DFT results

SCAN predicts that the (001) surface of Cd2P3I [C2/c] (14.7 Å film) (remark: doubtful: it includes the strain energy of another functional's geometry) has an E_surf of 0.8 J m-2.

DFT-PBEsol predicts that the (0001) Co3Nb surface [P63/mmc, hexagonal] (8.3 Å film) (remark: doubtful: it includes the strain energy of another functional's geometry) has an E_surf of 3.0 J m-2.

SevenNet-l3i5 (machine-learned potential) predicts that the (111) CaF2-type Al2Pt surface (6.8 Å film) has an E_surf of 1.0 J m-2.

PET-OMat-S (machine-learned potential) gives the (110) Cd3SeS2 surface [Cmc21, orthorhombic] (6.3 Å film) an E_surf of 0.3 J m-2.

DFT-PBE predicts that the (11-20) 2H-ScCuO2 surface [P63/mmc, hexagonal] (4.8 Å film) (remark: doubtful: it includes the strain energy of another functional's geometry) has an E_surf of 1.2 J m-2.

MACE-MPA-0+D3(BJ) (machine-learned potential) predicts that the (100) α-PbO2-type GeO2 surface [Pbcn, orthorhombic] (8.7 Å film) has an E_surf of 1.9 J m-2.

DFT-r2SCAN predicts that the (100) Si3C surface [Pmn21, orthorhombic] (10.0 Å film) (remark: doubtful: it includes the strain energy of another functional's geometry) has an E_surf of 1.3 J m-2.

DFT-PBE predicts that the (010) Mo3NbTaTi surface [Cmm2, orthorhombic] (9.1 Å film) (remark: doubtful: it includes the strain energy of another functional's geometry) has an E_surf of 2.4 J m-2.

DFT-PBEsol predicts that the (101) B11 CuTi surface (8.3 Å film) (remark: doubtful: it includes the strain energy of another functional's geometry) has an E_surf of 2.4 J m-2.

DFT-PBE predicts that the (110) surface of rock-salt ZrN [Fm-3m] (8.1 Å film) has an E_surf of 2.6 J m-2.

DFT-PBE gives the (11-20) GaInNAs surface [P3m1, trigonal] (3.8 Å film) an E_surf of 0.4 J m-2.

DFT-PBE gives the (110) zinc-blende GaP surface (7.7 Å film) an E_surf of 0.7 J m-2. In experiments on it, the surface energy is 0.94 J/m² ((110) face, fracture energy, fracture experiments).

DFT-PBE predicts that the (0001) Mo2Nb surface [P-3m1, trigonal] (8.4 Å film) has an E_surf of 3.1 J m-2.

DFT-PBEsol gives the (100) surface of Co5Ge2Si3 [C2/m] (12.0 Å film) an E_surf of 0.6 J m-2.

PET-OMAD-S (machine-learned potential) predicts that the (100) WHfO4 surface [P21, monoclinic] (9.8 Å film) has an E_surf of 1.2 J m-2.

PET-OMAD-S (machine-learned potential) predicts that the (010) surface of TiTaSi2 [P-6m2] (8.7 Å film) has an E_surf of 1.9 J m-2.

MACE-MPA-0 (machine-learned potential) gives the (100) surface of GaAl2N2As [P21] (15.5 Å film) an E_surf of 0.6 J m-2.

DFT (LDA) predicts that the (101) surface of LaRu2P2 [I4/mmm] (3.8 Å film) (remark: doubtful: it includes the strain energy of another functional's geometry) has an E_surf of 1.9 J m-2.

DFT (LDA) gives the (100) surface of HfO2 [P42/nmc] (5.3 Å film) (remark: doubtful: it includes the strain energy of another functional's geometry) an E_surf of 2.1 J m-2.

DFT-PBE predicts that the (101) surface of NiIn2 [I4/mcm] (8.4 Å film) has an E_surf of 0.7 J m-2.

optB88-vdW predicts that the (001) surface of rock-salt PbSe [Fm-3m] (15.5 Å film) has an E_surf of 0.4 J m-2.

DFT (LDA) gives the (100) Al4ZnNi surface [I422, tetragonal] (12.1 Å film) (remark: doubtful: it includes the strain energy of another functional's geometry) an E_surf of 1.4 J m-2.

vdW-DF gives the (001) surface of Sr2AgO4 [I4/mmm] (6.2 Å film) (remark: doubtful) an E_surf of 0.8 J m-2.

DFT (LDA) predicts that the (10-10) ZrCs2F6 surface [P-3m1, trigonal] (5.4 Å film) has an E_surf of 0.3 J m-2.